compound & space group & case & method & calculated band gap E$_{g}$ [eV] \\
\hline
NaTaOCl$_{4}$ & C2 & -0.8% biaxial strain in the (100) plane & HSE06+D3(BJ) & 4.0 \\
Cu$_{2}$ZnHfS$_{4}$ & I$\bar{4}$2m & +1.6% biaxial strain in the (001) plane, other dimensions held & HSE12s+SOC & 2.5 \\